Computed values

Q: What does DFT-r2SCAN give for Sc4Sn3Ge (Pmm2, no. 25)?
A: The average DOS within approximately ±0.2 eV of the Fermi level is 0.540 states/eV per atom.

Task: estimate the DFT-PBEsol result for TaNbMo2 (Pmmm, no. 47).
Answer: average DOS within approximately ±0.2 eV of the Fermi level 0.648 states/eV per atom, mean Fermi velocity ⟨vF⟩ 7.017 10⁵ m/s, VRH shear modulus G 80.87 GPa, polycrystalline Young's modulus (Hill) 217.9 GPa, isotropic Poisson ratio (VRH) 0.347 and polycrystalline longitudinal sound velocity 5.396 km s⁻¹

Task: estimate the DFT-HSE06 result for Zn2Al3 (P-3m1, no. 164).
Answer: average DOS within approximately ±0.2 eV of the Fermi level 0.348 states/eV per atom

Task: estimate the DFT-PBEsol result for Sr4CaCd (P4/mmm, no. 123).
Answer: average DOS within approximately ±0.2 eV of the Fermi level 1.202 states/eV per atom, VRH shear modulus G 8.14 GPa, polycrystalline Young's modulus (Hill) 20.92 GPa, elastic constant C11 29.84 GPa, elastic constant C12 6.86 GPa and elastic constant C13 13.98 GPa

Task: estimate the optB86b-vdW result for Mo2GaC MAX phase (-0.75% uniaxial deformation along [11-20]).
Answer: average DOS within approximately ±0.2 eV of the Fermi level 0.577 states/eV per atom

Q: What does DFT-PBEsol give for CsRb3Pb2Sb4 (Amm2, no. 38) (constrained to the CsRb3Pt2Sb4 lattice) (remark: doubtful)?
A: The average DOS within approximately ±0.2 eV of the Fermi level is 0.757 states/eV per atom.

Q: What does DFT-HSE06 give for Cd4GeSTe4 (I4mm)?
A: The average DOS within approximately ±0.2 eV of the Fermi level is 0.169 states/eV per atom.

Q: What does DFT-HSE06 give for LaRu3Ni2 (P6/mmm, no. 191)?
A: The average DOS within approximately ±0.2 eV of the Fermi level is 0.691 states/eV per atom.

Task: estimate the DFT-r2SCAN result for RuCuCo (P3m1).
Answer: average DOS within approximately ±0.2 eV of the Fermi level 0.774 states/eV per atom, spin polarization near the Fermi level -26.11 % and largest on-site spin moment 1.986 μB

Q: What does DFT-PBEsol give for HfV3Mg2C2 (P3m1, no. 156) (constrained to the HfV3Pb2C2 lattice)?
A: The average DOS within approximately ±0.2 eV of the Fermi level is 0.711 states/eV per atom.

Task: estimate the DFT (LDA) result for Fe3Pt2 (P-3m1, no. 164).
Answer: average DOS within approximately ±0.2 eV of the Fermi level 1.156 states/eV per atom, spin polarization near the Fermi level -79.35 % and largest on-site spin moment 2.923 μB

Task: estimate the DFT-r2SCAN result for WRu5 (P-62m, no. 189).
Answer: average DOS within approximately ±0.2 eV of the Fermi level 0.716 states/eV per atom